monoclinic Sr2SiSe2S2 (space group No. 11) by r²SCAN+rVV10 → mean Bader charge (Sr) 1.56 e, mean Bader charge (Si) 2.50 e, mean Bader charge (Se) -1.34 e, mean Bader charge (S) -1.47 e
Rb2KPbCl6 (space group P21/c) by r²SCAN+rVV10 → mean Bader charge (Rb) 0.87 e, mean Bader charge (K) 0.85 e, mean Bader charge (Pb) 1.50 e, mean Bader charge (Cl) -0.68 e